Calculations on tungsten substituting for molybdenum (WMo) in Mo₆BiSe₈ (R3̄) (substitution level 1/12) with r²SCAN (remark: doubtful: the cells may differ in a second way, such as a distortion that only some of them made, so their differences needn't come from the stated change) yield a substitution energy E_sub of 0.5 eV. Calculations on Sb substituting for Bi in LaNiBi (P63/mmc) (1 in 12) with PBEsol yield a substitution energy E_sub of -0.8 eV. Calculations on sulfur substituting for phosphorus (SP) (site 1 of 4) in ordered InP₀.₅As₀.₅ (R3m) (substitution level 1/12) with PET-OMAD-S (machine-learned potential) yield a substitution energy E_sub of -0.5 eV. With r2SCAN+D4, we obtain for gallium substituting for zinc (GaZn) (next to 1 Se and 3 Te) in ordered ZnSe₀.₅Te₀.₅ (P3m1) (substitution level 1/18) (remark: doubtful) a substitution energy E_sub of 1.4 eV. Calculations on bromine substituting for oxygen (Br_O) (site 1 of 4) in TaVO₅ (Pnma) (substitution level 1/20) with r2SCAN+D3(BJ) yield a substitution energy E_sub of 3.1 eV. With r2SCAN+rVV10, we obtain for phosphorus substituting for sulfur (PS) (site 4 of 6) in ZrSn₃S₆Se₂ (P3m1) (substitution level 1/18) a substitution energy E_sub of 2.3 eV. Calculations on rhenium substituting for silicon (ReSi) in ilmenite-type magnesium metasilicate (substitution level 1/8) with PBEsol yield a substitution energy E_sub of 6.0 eV. With LDA, we obtain for Ni substituting for Al (next to 8 Al and 4 Ti) in TiAl2 (I41/amd) (1 in 16) a substitution energy E_sub of 0.0 eV. With LDA, we obtain for Fe substituting for Ni in MoNiAl10 (R-3) (1 in 4) (remark: doubtful: it includes the strain energy of another functional's geometry) a substitution energy E_sub of -0.5 eV. Calculations on Sn substituting for Ag in Ag3NO3Se (R3c) (1 in 12) with r2SCAN+rVV10 yield a substitution energy E_sub of 0.3 eV. Calculations on germanium substituting for niobium (GeNb) in Nb₂AlC MAX phase (substitution level 1/16) with HSE06 yield a substitution energy E_sub of 4.7 eV. With LDA, we obtain for P substituting for S (next to 3 Cu and 1 Ge) in Cu2GeS3 (Imm2) (1 in 15) (remark: doubtful: it includes the strain energy of another functional's geometry) a substitution energy E_sub of 1.2 eV. Calculations on Ti substituting for Ta in Ta2Si (I4/mcm) (1 in 16) with optB88-vdW (remark: doubtful: it includes the strain energy of another functional's geometry) yield a substitution energy E_sub of -0.4 eV. Calculations on carbon substituting for nitrogen (CN) in Ga₄NAs₂Sb (I4̄2m) (substitution level 1/4) with r²SCAN yield a substitution energy E_sub of 1.9 eV. Calculations on antimony substituting for selenium (SbSe) (next to 3 Ta) in a sheet of TaMoSe₄ (substitution level 1/24) with PET-OMat-S (machine-learned potential) yield a substitution energy E_sub of 2.1 eV. With PBEsol, we obtain for strontium substituting for barium (SrBa) (site 2 of 2) in Ba₃ScZr₂O₉ (P3̄m1) (substitution level 1/6) a substitution energy E_sub of 0.2 eV. Calculations on gallium substituting for aluminum (GaAl) (12-fold site) in ZrCu₄Al₈ (C2/m) (substitution level 1/16) with PBEsol yield a substitution energy E_sub of 0.2 eV. With r2SCAN+rVV10, we obtain for cobalt substituting for iron (CoFe) in MnFeGe (Pmmn) (substitution level 1/8) (remark: doubtful: it includes the strain energy of another functional's geometry) a substitution energy E_sub of 0.1 eV. With PBEsol, we obtain for Ag substituting for Cd in CdAlSbTe (R3m) (1 in 7) (remark: doubtful) a substitution energy E_sub of 1.0 eV. Calculations on silicon substituting for aluminum (SiAl) (next to 3 P and 1 Sb) in Al₅PAsSb₃ (R3m) (substitution level 1/20) with SevenNet-l3i5 (machine-learned potential) yield a substitution energy E_sub of 1.4 eV. With PET-MAD-S 1.6 (machine-learned potential), we obtain for tantalum substituting for zirconium (TaZr) in ZrPdNiSn (F4̄3m) (substitution level 1/8) a substitution energy E_sub of 1.5 eV. Calculations on palladium substituting for silicon (PdSi) in β-silicon nitride (substitution level 1/18) with PBEsol yield a substitution energy E_sub of 8.5 eV. With HSE06, we obtain for tellurium substituting for cadmium (TeCd) in chalcopyrite cadmium tin arsenide (substitution level 1/8) (remark: doubtful: it includes the strain energy of another functional's geometry) a substitution energy E_sub of 2.3 eV. Calculations on selenium substituting for sulfur (SeS) (site 3 of 4) in MgMo₃S₄ (P1̄) (substitution level 1/16) with r²SCAN yield a substitution energy E_sub of 0.4 eV. Calculations on barium substituting for lanthanum (BaLa) in a sheet of LaFI₂ (substitution level 1/9) with optB88-vdW yield a substitution energy E_sub of 1.6 eV. With MACE-MPA-0 (machine-learned potential), we obtain for sulfur substituting for oxygen (SO) (next to 2 Ru) in Ba₃ZrRu₂O₉ (P6₃/mmc) (substitution level 1/18) a substitution energy E_sub of 2.4 eV. With rVV10, we obtain for Se substituting for As in SrAsH (P21/m) (1 in 16) (remark: doubtful: it includes the strain energy of another functional's geometry) a substitution energy E_sub of -0.3 eV. Calculations on Hg substituting for Cd in CdSe (Fm-3m) (1 in 16) with PET-OMat-S (machine-learned potential) yield a substitution energy E_sub of 0.9 eV. With r2SCAN+SOC, we obtain for chlorine substituting for phosphorus (ClP) in YRu₄P₁₂ (Im3̄) (substitution level 1/24) (remark: doubtful: it includes the strain energy of another functional's geometry) a substitution energy E_sub of 0.5 eV. Calculations on germanium substituting for phosphorus (GeP) (site 2 of 3) in Al₆AsP₅ (Cm) (substitution level 1/15) with LDA (remark: doubtful: it includes the strain energy of another functional's geometry) yield a substitution energy E_sub of 2.4 eV. Calculations on arsenic substituting for tellurium (AsTe) (site 4 of 4) in ordered CdS₀.₂Te₀.₈ (Cm) (substitution level 1/12) with HSE06 (remark: doubtful: it includes the strain energy of another functional's geometry) yield a substitution energy E_sub of 2.0 eV. Calculations on magnesium substituting for copper (MgCu) in Sr₂Cu₂SSeF₂ (P4mm) (substitution level 1/8) with r²SCAN yield a substitution energy E_sub of 0.4 eV.